CaLa2O4 (space group #227), lattice fixed to that of CaY2O4 | CAM-B3LYP | Poisson's ratio (Voigt–Reuss–Hill average) 0.450 | polycrystalline P-wave velocity 6.113 km s⁻¹ | speed of sound (shear waves, polycrystal) 1.836 km s⁻¹ | Θ_D (elastic) 247.9 K
HfMnIrGe (space group F-43m) | HSE06 | Poisson's ratio (Voigt–Reuss–Hill average) 0.288 | polycrystalline P-wave velocity 5.088 km s⁻¹ | speed of sound (shear waves, polycrystal) 2.775 km s⁻¹ | Θ_D (elastic) 376.7 K
ordered HgS0.5Se0.25Te0.25 (space group #115) | r²SCAN (remark: doubtful) | Poisson's ratio (Voigt–Reuss–Hill average) 0.419 | speed of sound (shear waves, polycrystal) 1.063 km s⁻¹ | Θ_D (elastic) 116.6 K
NbW2 (space group #227) | r²SCAN | Poisson's ratio (Voigt–Reuss–Hill average) 0.353 | polycrystalline P-wave velocity 5.031 km s⁻¹ | speed of sound (shear waves, polycrystal) 2.395 km s⁻¹ | Θ_D (elastic) 309.1 K
FeMn2Pb3 (space group #65) | LDA | Poisson's ratio (Voigt–Reuss–Hill average) 0.276 | polycrystalline P-wave velocity 4.012 km s⁻¹ | speed of sound (shear waves, polycrystal) 2.232 km s⁻¹ | Θ_D (elastic) 280.1 K
Mo7Ru (space group #229) | PBEsol | Poisson's ratio (Voigt–Reuss–Hill average) 0.325 | polycrystalline P-wave velocity 6.397 km s⁻¹ | speed of sound (shear waves, polycrystal) 3.260 km s⁻¹ | Θ_D (elastic) 439.9 K
Ca2AlNbO6 (space group Fm-3m) | r²SCAN | Poisson's ratio (Voigt–Reuss–Hill average) 0.253 | polycrystalline P-wave velocity 8.874 km s⁻¹ | speed of sound (shear waves, polycrystal) 5.106 km s⁻¹ | Θ_D (elastic) 752.8 K
Ba4Pd (space group Pm-3m) | HISS | Poisson's ratio (Voigt–Reuss–Hill average) 0.262 | polycrystalline P-wave velocity 2.486 km s⁻¹ | speed of sound (shear waves, polycrystal) 1.413 km s⁻¹ | Θ_D (elastic) 122.9 K